DFT results

When Be2SiC2 (space group #115) is calculated with r2SCAN+rVV10, the density is 2.88 g/cm³ and the cohesive energy is 5.67 eV/atom.
We ran DFT-r2SCAN on ZnTiGeO5 (space group Cc) (no spin) and found that its density is 5.47 g/cm³ and its cohesive energy is 5.34 eV/atom.
We ran DFT-r2SCAN on Ba5Ta24SiO66 (space group P1) and found that its density is 7.88 g/cm³ and its cohesive energy is 7.22 eV/atom.
We ran DFT-HSE06 on Ba12Sr4Ca7Mo8O45(BO3) (space group #1) and found that its density is 5.47 g/cm³ and its energy above competing phases is 29 meV/atom.
When PrCrN3 (space group #15) is calculated with MS2, the density is 5.11 g/cm³.
When FeAl6Ge4S12 (space group #217) is calculated with r2SCAN+rVV10, the density is 2.83 g/cm³, the energy above competing phases is 264 meV/atom and the cohesive energy is 4.16 eV/atom.
We ran DFT-r2SCAN on Li4Cd2SnGeO8 (space group Pm) and found that its density is 4.88 g/cm³ and its cohesive energy is 4.24 eV/atom.
When RbAgUTeS2 (space group Cmcm) is calculated with r2SCAN+rVV10, the density is 5.74 g/cm³, the energy above competing phases is 59 meV/atom and the cohesive energy is 4.33 eV/atom.
When GeSiS3 (space group #14) is calculated with r2SCAN+rVV10, the density is 2.82 g/cm³, the energy above competing phases is 26 meV/atom and the cohesive energy is 4.17 eV/atom.
When Co7Al3 (space group C2/m) is calculated with DFT-r2SCAN, the density is 7.17 g/cm³, the energy above competing phases is 34 meV/atom, the cohesive energy is 4.67 eV/atom and the states at Fermi level is 0.51 per eV per atom.
We ran DFT-r2SCAN on Mn2RhAg (space group #123) and found that its density is 8.82 g/cm³, its energy above competing phases is 18 meV/atom, its cohesive energy is 3.97 eV/atom and its states at Fermi level is 0.18 per eV per atom.
When RuRh4Pd2Hg3Ga6 (space group #47) is calculated with DFT-r2SCAN, the density is 11.70 g/cm³, the energy above competing phases is 32 meV/atom, the cohesive energy is 3.94 eV/atom and the states at Fermi level is 0.31 per eV per atom.